DFT results

## Ti$_2$WSSe$_5$, freestanding sheet
DFT (PBE) results
formation energy from the elements: -0.85 eV per atom

## Hg$_4$TeSO$_8$ (#3)
r2SCAN meta-GGA results
remark: doubtful: it includes the strain energy of another functional's geometry
formation energy from the elements: -0.85 eV per atom

## SbVTe4 (Pmn21)
PW91 results
remark: doubtful: it includes the strain energy of another functional's geometry
formation energy from the elements: -0.01 eV per atom

## In$_2$Ga$_2$As$_3$Sb (#38)
MACE-MPA-0 (machine-learned potential) results
formation energy from the elements: -0.22 eV per atom

## Y4ScInN6 (Cm)
DFT (PBE) results
formation energy from the elements: -1.39 eV per atom

## IrNiGe2 (P21/m)
PET-OMat-S (machine-learned potential) results
formation energy from the elements: -0.32 eV per atom

## IrPdGe (#129)
r2SCAN meta-GGA results
remark: doubtful: it includes the strain energy of another functional's geometry
formation energy from the elements: -0.26 eV per atom

## Ga$_4$Te$_2$SeS, freestanding sheet
r2SCAN meta-GGA results
formation energy from the elements: -0.55 eV per atom